When Ga4Se2Te3S [P1] is calculated with HSE06 hybrid DFT (remark: doubtful: it includes the strain energy of another functional's geometry), the energy of mixing from Ga2SeTe2 and Ga2SeS2 in the Imm2 structure is 18.86 meV/atom.